| crystal | case | theory | remark | result |
|---|---|---|---|---|
| SiGe:Ga (F-43m, N_Ga = 2.2×10²⁰ cm⁻³, 0.926% of Ge sites) | non-SOC calculation, ordered alloy host at its undoped r2SCAN lattice constants, periodic neutral impurity array | TASK on r2SCAN geometries | the same calculation in HSE06 missed its lab check | calculated ΔE_g (undoped host, same hole density, jellium background) 0.005 eV; m*_opt (undoped host + jellium, same hole concentration) 0.264 m_e; unscreened plasma energy of the pristine host with as many holes and a uniform compensating background charge 1.06 eV |
| SiGe:Sb (F-43m, N_Sb = 8.7×10²⁰ cm⁻³, 3.7% of Si sites) | non-SOC calculation, ordered alloy host at its undoped r2SCAN lattice constants, periodic neutral impurity array | r2SCAN meta-GGA | the same calculation in HSE06 missed its lab check | calculated E_g(charged) − E_g(neutral) for the undoped host with as many extra electrons in jellium -0.010 eV; m*_e,opt of the undoped host at matched carrier density with jellium compensation 0.376 m_e; bare plasma energy of the jellium-doped host at the same electron density 1.78 eV |